First-principles data

| Compound | Method | Result |
|---|---|---|
| Al0.3125Ga0.6875As0.0625Sb0.9375/In0.0625Al0.9375Sb interface on InP0.5625Sb0.4375(110) | HSE06 with spin–orbit coupling | electron barrier from the first layer into the second 0.418 eV; hole barrier from the first layer into the second 0.273 eV; calculated first layer's gap 0.790 eV; calculated second layer's gap 1.480 eV |
| VIr3(110) (Pm-3m) covered by Mo(110) (Im-3m) | r2SCAN+rVV10 | work of separation 5.64 J/m²; shortest distance across 2.51 Å; contact potential 0.04 eV |
| Al0.1875Ga0.8125Sb/In0.5Al0.5As0.3125Sb0.6875 interface on InP0.625Sb0.375(001) | HSE06 with spin–orbit coupling | electron barrier from the first layer into the second -0.030 eV; hole barrier from the first layer into the second 0.206 eV; calculated first layer's gap 0.773 eV; calculated second layer's gap 0.950 eV |
| SiS2(010) (Ibam) covered by Ge(100) (Fd-3m) | r2SCAN+rVV10 | work of separation 0.28 J/m²; shortest distance across 3.25 Å; interface dipole 0.44 eV |